With r²SCAN, we obtain for Ti3SnC [Pm-3m, no. 221] an incompressibility of 158 GPa.

Calculations on TaPt [P4/mmm] with MS2 yield a formation energy per atom of -0.66 eV per atom.

Calculations on WSn2 [I4/mcm, no. 140] with PET-OMAD-S (machine-learned potential) yield a formation energy per atom of 0.16 eV per atom.

Calculations on SnSi5C6 [P3m1, no. 156] with GGA-PBEsol yield a volume per atom of 11.2 Å³ per atom.

With PBEsol+D3(BJ), we obtain for CaBi2O6 [P-31m, no. 162] (remark: without LO-TO splitting) an ω_max(Γ) of 546 cm⁻¹.

Calculations on InAl4P4As [R3m, no. 160] with PET-MAD-S 1.6+D3(BJ) (machine-learned potential) yield a c44 of 36.51 GPa, a Voigt-Reuss-Hill Poisson ratio ν_VRH of 0.269, a HV (empirical estimate) of 6.253 GPa, a polycrystalline longitudinal sound velocity of 6.372 km s⁻¹, a transverse sound velocity vt of the polycrystalline aggregate of 3.581 km s⁻¹ and an elastic Debye temperature θD of 425.5 K.

Calculations on MoV2S4Se2 [P-3m1] with r²SCAN+rVV10 yield a D(E) averaged from about 0.2 eV below to about 0.2 eV above EF of 0.492 states/eV per atom, a spin polarization near the Fermi level of 58.01 % and a largest local spin magnetic moment μ_spin of 1.168 Bohr magnetons.

Calculations on Zn5SSe4 [R3m, no. 160] with GGA-PBEsol yield a formation energy per atom of -0.69 eV per atom.